## TlLu(CO3)2 in C2/c
r2SCAN results
effective mass of holes at 2° to the bc-plane normal: 2.7 m0
hole effective mass along [010]: 3.0 m0
hole effective mass mh* at 2° from [001]: 5.3 m0

## Na2FeGeS4 in I-4
r2SCAN results
ab-plane hole mass: 2.6 m0
c-axis hole effective mass: 1.9 m0

## NiBSe3 in C2/m
r²SCAN+rVV10 results
hole effective mass along [010]: 0.40 m0
hole mass along the a-axis: 0.41 m0
hole effective mass perpendicular to the ab plane: 7.4 m0

## MnGa2SeS3 in P1
r2SCAN results
hole effective mass mh* at 16° from [001]: 1.0 m0
hole mass along an axis tilted 24° from [011]: 2.5 m0
effective mass of holes at 8° to the bc-plane normal: 9.1 m0

## Cs3HI2 in P-3m1
r²SCAN+rVV10 results
ab-plane hole mass: 14 m0

## FeN2F2 in C2/m
r²SCAN+rVV10 results
hole mass along the a-axis: 41 m0

## TaOSe in P21/c
r²SCAN+rVV10 results
effective mass of holes at 2° to the ab-plane normal: 0.66 m0
hole effective mass along [010]: 1.8 m0
hole mass 2° off the a-axis: 3.7 m0

## SbSe6IF6 in P2/c
r²SCAN+rVV10 results
c-axis hole effective mass: 2.1 m0
hole effective mass along [010]: 3.8 m0
effective hole mass mh along the reciprocal axis a*: 22 m0